ThSe in Pm-3m; r²SCAN; lattice parameter a: 3.664 Å; mass density: 10.50 g/cm^3; average nearest-neighbour interatomic distance: 3.173 Å; shortest interatomic contact: 3.173 Å [lab value: ThSe (NaCl type, Fm-3m): density = 10.18 g/cm³ (X-ray density, X-ray diffraction)]
rhombohedral Sr₂SbBr in R3̄m, (112̄0) facet, 4.7 Å thick; HSE06; VBM depth below vacuum: 4.13 eV
monoclinic TiAu₄ in C2/m, nickel-on-titanium substitution, substituted fraction x = 1/6; BEEF-vdW (remark: doubtful: it includes the strain energy of another functional's geometry); substitution energy: 1.51 eV
trigonal GdIrIn in P31m, platinum-on-iridium substitution (next to 6 Gd and 3 In), substituted fraction x = 1/9; PBEsol; lattice parameter a: 7.445 Å; c-axis length: 3.946 Å; ⟨dNN⟩ (dopant site, 9-fold coordination): 2.963 Å; lattice volume change on a per-atom basis: 0.366 %